Formula & Space group & Method & Remark & Result \\
\hline
UIr2Si2 & I4/mmm & DFT (r2SCAN) & metallic, and in good metals electrons carry most of the heat & Debye-averaged speed of sound 3.27 km s⁻¹; maximum speed of sound in any direction 5.31 km s⁻¹; minimum sound velocity over all directions 2.66 km s⁻¹; polycrystalline acoustic impedance 68.7 MRayl; minimum lattice thermal conductivity at 300 K (Cahill model) 0.85 W m-1 K-1 \\
IrSi$_{3}$P$_{3}$ & Cm, No. 8 & DFT (r2SCAN) & - & mass per unit volume 5.25 g/cm3; energy relative to competing phases -106 meV per atom; atomisation energy per atom 5.00 eV atom⁻¹ \\
LiCoGeO$_{4}$ & Imma, No. 74 & r²SCAN+U & - & magnetic moment 0.00 Bohr magnetons per atom \\
Tl$_{3}$Fe$_{3}$Ti$_{2}$O$_{12}$ & P321, No. 150 & the learned potential PET-OMATPES, at its own relaxed structure and not DFT's & - & equilibrium volume predicted by a machine-learned interatomic potential 12.61 Å^3/atom; E$_{f}$ (MLIP energies, MLIP-relaxed geometries) -1.698 eV atom⁻¹; energy relative to competing phases from a machine-learning potential at its own optimized geometries 112 meV per atom \\
Sr$_{2}$BiTaO$_{6}$ & P2$_{1}$/c, No. 14 & an optimally tuned hybrid (PBE-based, with a spin-orbit correction) & - & calculated lowest direct band gap minus fundamental band gap from the optimally tuned hybrid 0.10 eV \\
SrSn$_{2}$P$_{2}$ & P-3m1, No. 164 & DFT (r2SCAN) & - & magnetic moment 0.00 Bohr magnetons per atom \\
PtIn$_{4}$ & P4/mmm, No. 123 & DFT (r2SCAN) & - & mass per unit volume 8.74 g/cm3; atomisation energy per atom 3.38 eV atom⁻¹; DOS at the Fermi level 0.43 per eV per atom \\
BaAuF7 & P-1 & DFT (r2SCAN) & - & mean atomic volume 14.6 Å^3/atom \\
CsCoF$_{3}$ & R-3m, No. 166 & DFT (r2SCAN) & - & calculated minimum direct energy gap 1.69 eV \\
CsLiHgCl$_{4}$ & Ama2, No. 40 & r²SCAN+rVV10 & - & magnetic moment 0.00 Bohr magnetons per atom \\
LiTiCl3 & C222 & r²SCAN+U+rVV10 & - & magnetic moment 0.00 Bohr magnetons per atom \\
BaZnO$_{2}$ & P3$_{1}$21, No. 152 & DFT (r2SCAN) & - & shear elastic modulus 36 GPa; Young modulus 96 GPa \\